* Co5NiCu in I4mm: PBEsol+DMFT max. long-lived d moment (PM state) 1.067 μ_B, largest instantaneous d-shell magnetic moment 1.660 μ_B, quasiparticle mass renormalization 2.368
* Mn4NiC2As in P-6m2: PBEsol+DMFT max. long-lived d moment (PM state) 1.917 μ_B, largest instantaneous d-shell magnetic moment 2.576 μ_B
* MnFeSi2 in Fm-3m: PBEsol+DMFT max. long-lived d moment (PM state) 0.231 μ_B, largest instantaneous d-shell magnetic moment 1.758 μ_B, quasiparticle mass renormalization 1.298
* BeMnO2 in I-42d: PBEsol+DMFT (remark: not the ground state) max. long-lived d moment (PM state) 4.803 μ_B, largest instantaneous d-shell magnetic moment 4.823 μ_B